Ru(0001) (clean surface), reaction C5HF6O2* + H2 → Hhfac + H* at a full inhibitor layer of hexafluoroacetylacetone (enol) (bound by Hhfac → C5HO2F6* + ½ H2; 2.5 per nm²), 1.57 nm² cell by r2SCAN+rVV10 → H-O distance at the transition state (a bond that the reaction forms) 1.44 Å, H-H distance at the transition state (a bond that the reaction breaks) 0.94 Å, lower bound on the transition state's imaginary frequency 811 cm-1
In2O3(111) (bixbyite, Ia-3, fluorinated surface, 3.4 F/nm²), reaction In* + 3 F* + TMEDA(g) → In vacancy + InF3(TMEDA)(g) (TMEDA = tetramethylethylenediamine) at a top In atom (originally bonded to 3 O and 3 F), 1.78 nm² cell by ωB97M-V//r2SCAN+rVV10 (remark: not checked against measurements) → overall reaction energy per atom removed 4.20 eV
W (tungsten) [Im-3m], S bound to a monovacancy, S next to 9 W, including the vacancy's formation, S taken from S2 gas by PBEsol on rescaled r2SCAN geometries (remark: not checked against measurements) → solution energy (without zero-point energy) 1.24 eV, solution energy (with zero-point energy from r2SCAN) 1.25 eV
amorphous SiO2 surface bearing 4.1 OH groups per nm², tetrakis(dimethylamido)hafnium adsorbed on a full inhibitor layer of bis(dimethylamino)dimethylsilane (bound by SiMe2(NMe2)2 + H* → SiC4H12N* + C2H7N; 2.1 per nm²), less one molecule per cell,, 1.45 nm² cell by HSE06-D3(BJ)//r2SCAN+rVV10 (remark: not checked against measurements; one patch of a glass that a learned potential made; the reference layer relaxed to a lower form; the slab has a lower form) → molecular adsorption energy (negative if bound) -0.91 eV
NiSi [Pnma] by PBEsol + defect scattering theory (remark: not checked against measurements; this defect holds the excess only above a site fraction of about 2e-08 at 400 °C) → residual resistivity per at.% of excess Ni (dilute limit, with Ni on Si's site as the compensating defect) 9.96 μΩ cm
low-density amorphous structure of InGaZnO4 at 4.75 grams per cubic centimetre, In atom (with a share of the trapped electrons; neighbours O at 2.09, 2.13, 2.22 and 2.23 Å; nearest metal In at 2.72 Å; 3.64 Å from the defect) at interstitial H (charge -1; as a hydroxyl; nearest metals Ga at 2.4 Å, Zn at 2.6 Å, In at 2.8 Å, Zn at 3.3 Å and Zn at 3.4 Å) by LAK ΔSCF on r2SCAN geometries (remark: not checked against measurements; a learned potential made the glass; metals trap two of the electrons, and in HSE06 such forms are almost never as stable as charge +1; includes a lasting rearrangement of the glass; without the cell's charged background, about 0.2 eV higher per unit of positive charge) → core-level In 3d binding-energy shift (relative to its element's mean in the defect-free film) -0.68 eV
Rh self-diffusion in bulk fcc Rh by PBEsol (remark: the same calculation in r2SCAN missed its lab check) → activation energy including any defect formation 4.07 eV
Si(110), with one H on each top Si atom versus amorphous SiO2 with 4.1 OH per nm², initial uptake of SiCl4 with no inhibitor, precursor at 10 Pa by transition-state theory on r2SCAN+rVV10 (no better than guessing on published processes) (remark: this method missed its lab check on sticking probabilities; first steps on ideal surfaces, not a film's selectivity; one patch of a glass that a learned potential made; the limits are for a further step that takes 1 s or no time; the reference surface relaxed to a lower form; the slab has a lower form; this approach missed its lab check on selectivity) → lower limit of log10 of the uptake rate on H-terminated Si(110) over that on SiO2 (400 °C) -14.4, lower limit of log10 of the uptake rate on H-terminated Si(110) over that on SiO2 (500 °C) -12.4, lower limit of log10 of the uptake rate on H-terminated Si(110) over that on SiO2 (600 °C) -10.9, upper limit of log10 of the uptake rate on H-terminated Si(110) over that on SiO2 (400 °C) -8.1, upper limit of log10 of the uptake rate on H-terminated Si(110) over that on SiO2 (500 °C) -6.9, upper limit of log10 of the uptake rate on H-terminated Si(110) over that on SiO2 (600 °C) -6.0
aqueous cleavage of the B-O bond of B(OH)2-OPO(OH)2 (a cluster model of borophosphosilicate glass) by HF, 3 further explicit waters, etchant at 1 mol/L, associative path by PBE0-D3(BJ)/SMD//B3LYP-D4 (remark: this method missed its lab check) → Gibbs energy of the reactant complex relative to the separated reactants (25 °C) -11.8 kJ/mol, Gibbs energy of the first transition state relative to the separated reactants (B-F forms and H transfer, 25 °C) 21.6 kJ/mol, Gibbs energy of the intermediate relative to the separated reactants (adduct, 25 °C) -21.0 kJ/mol, Gibbs energy of the second transition state relative to the separated reactants (B-O breaks, 25 °C) 1.2 kJ/mol, Gibbs energy of the product complex relative to the separated reactants (25 °C) -21.8 kJ/mol
polar orthorhombic HfO2 (space group 29) with cation-site Sc at 12.5% and compensating O vacancies on 3.12% of the O sublattice, stress-free, one quasi-random Hf28Sc4O62 cell, uniform polarization reversal with the polar and spacer layers swapping roles by r2SCAN+rVV10 → volume per cation site (at the transition state) 33.08 Å³, calculated band gap (at the transition state) 4.5 eV
β-Si3N4 [P63/m], Zn on Si's site by HSE06 → zero phonon line (electron capture at charge -1) 4.28 eV, relaxation energy (electron capture at charge -1) 0.84 eV, mean phonon energy (electron capture at charge -1) 93 meV, lower bound on the Huang Rhys factor (electron capture at charge -1) 9.0, classical barrier to nonradiative capture (electron capture at charge -1) 3.51 eV, emission peak if radiative (electron capture at charge -1) 3.44 eV
c-boron nitride, Ni incorporated on the B sublattice (NiB), neutral, 3 unpaired electrons by HSE06 (partly with r2SCAN force constants) + T-matrix (remark: not checked against measurements; leaves out scattering by the defect's spin or reorientation; from a small supercell, whose images affect the defect strongly) → resonant phonon-scattering frequency 7.4 THz
Heusler Cu2HfAl [Fm-3m], r2SCAN structure by PBEsol + Boltzmann transport with a constant mean free path (remark: the same calculation in r2SCAN missed its lab check) → ordinary weak-field Hall coefficient at 295 K (negative if electron-like) -2.27 ×10⁻¹⁰ m³/C
W at the Σ5 (210)[001] symmetric tilt grain boundary in bcc Mo, substituting for Mo, 1.13 solute atoms per nm² by LAK + Landauer transport (remark: the same calculation in r2SCAN missed its lab check on pure metals' clean boundaries; the solute hardly binds there; the solute's site lies off the boundary plane; may not be converged) → specific resistance added to the clean boundary's 0.006 fΩ m², specific resistance 0.998 fΩ m², mean electron reflection probability 53.8 %, Landauer conductance per area 0.5391 ×10¹⁵ S/m²
a-InGaZnO (In:Ga:Zn = 4:1:1), In atom (neighbours O at 2.01, 2.06, 2.20, 2.22 and 2.36 Å; nearest metal In at 3.08 Å; 2.27 Å from the defect) at an O vacancy (charge +1; the missing O was bonded to 1 In, 1 Ga and 2 Zn; nearest metals Ga at 1.8 Å, In at 2.3 Å, Zn at 2.3 Å, Zn at 2.5 Å and Zn at 3.4 Å) by HSE06 on r2SCAN geometries (remark: a learned potential made the glass; it may ionize in a larger cell; this form is never the stable one in HSE06) → net s spin on the atom (in its PAW sphere) 0.009 electrons, net p spin on the atom (in its PAW sphere) 0.015 electrons, net d spin on the atom (in its PAW sphere) 0.008 electrons
Si (silicon), N–C complex (N_i–C_Si), charge 0, spin 1/2, about C1 symmetry, nucleus: Si with 4 Si at 2.35 to 2.37 Å, 5.09 Å from the atom with the most spin by HSE06 (remark: the isotropic part lacks core polarization) → isotropic ²⁹Si hyperfine coupling a -34.1 MHz, axial ²⁹Si hyperfine coupling b (A∥ = a + 2b) -2.03 MHz
GaAs (gallium arsenide), P incorporated on the As sublattice (PAs) by r2SCAN with HSE06 band edges → only stable charge 0.00 e
MgO [Fm-3m], S on O's site, net spin 0 μB at charge +4 and 1 μB at charge +3 by DD-r2SCAN (remark: a lower electronic state was found; one charge is never the lowest (negative U); an unsure charge correction; one vibration describes it poorly; such values missed their lab check) → Huang Rhys factor (charge +4, from the geometry of charge +3) 86, effective phonon energy (charge +4, along the +4/+3 configuration coordinate) 42 meV, Huang Rhys factor (charge +3, from the geometry of charge +4) 110, effective phonon energy (charge +3, along the +4/+3 configuration coordinate) 26 meV, emission width at 0 K (electron capture at charge +4) 0.65 eV
the gas-phase reaction [AlMe2(OAc)]2 → 2 AlMe2(OAc) by ωB97M(2)//PBE0-D3(BJ) (remark: not checked against measurements) → dissociation enthalpy at 298 K 111.8 kJ/mol
surface-fluorinated α-Al2O3(0001), 15.3 F nm⁻², reaction Al(Me2amd)2* + F* → Al vacancy + AlF(Me2amd)2(g) (Me2amd = N,N'-dimethylacetamidinate) at a top Al atom (originally bonded to 3 O and 3 F), 1.37 nm² cell by HSE06-D3(BJ)//r2SCAN+rVV10 (remark: not checked against measurements) → desorption energy of the etch product 2.26 eV
diamond-cubic Ge [Fd-3m], Au on Ge's site by DD-RSH-CAM (remark: a charge may not be stable; a further charge may be stable; this method missed its lab check) → highest stable charge 1 e
polar orthorhombic HfO2 (space group Pca2₁), (111) film at -3% biaxial strain, uniform polarization reversal through the tetragonal structure by r2SCAN+rVV10 (remark: the tetragonal structure is distorted) → mean travel of the anions relative to the cations 0.610 Å, effective charge of an anion over its travel -1.96 e
H-covered AlN(10-10) at a coverage of 4.3 H atoms/nm², starting from the clean surface, 0.93 nm² cell by r2SCAN+rVV10 (remark: from a provisional projection) → mean ICOHP of the intact back bonds to N before the modification (surface Al bonded to 1 H of the added atoms) -6.41 eV, mean ICOHP of the intact back bonds to N after the modification (surface Al bonded to 1 H of the added atoms) -5.17 eV
a-InGaZnO (In:Ga:Zn = 1:3:6), O atom (bonded to 4 Zn; 2.81 Å from the defect) at an O vacancy holding one H (charge -1; as H on metal; the missing O was bonded to 2 Ga and 2 Zn; nearest metals Ga at 1.8 Å, Ga at 2.2 Å, Zn at 2.4 Å, Zn at 2.6 Å and Zn at 2.9 Å) by LAK on r2SCAN geometries (remark: such values missed their lab check; a learned potential made the glass; metals trap two of the electrons, and in HSE06 such forms are almost never as stable as charge +1) → quadrupole coupling C_Q of ¹⁷O 2.75 MHz